DFT results

| crystal | symmetry | system | theory | result |
|---|---|---|---|---|
| TiGeO4 | I-4m2 | - | r²SCAN | rms displacement along one axis at 298 K (Ti) 0.057 Å; rms displacement along one axis at 298 K (Ge) 0.057 Å; rms displacement along one axis at 298 K (O) 0.075 Å |
| CaAl2Sb2O7 | R32 | - | r²SCAN | strongest infrared line 713 cm-1; strongest infrared line's intensity 2729 km/mol; total infrared intensity 7656 km/mol; highest polar longitudinal frequency 992 cm-1 |
| Cr3B4 | Immm | - | r²SCAN | rms displacement along one axis at 0 K (Cr) 0.037 Å; rms displacement along one axis at 0 K (B) 0.052 Å |
| yttrium fluoride | Cmcm | at 600 kelvin | r²SCAN | cubic forces at classical thermal displacements percent of harmonic 22; four phonon percent of heat carrying phonons scattering 9; tunnelling percent of conductivity 17 |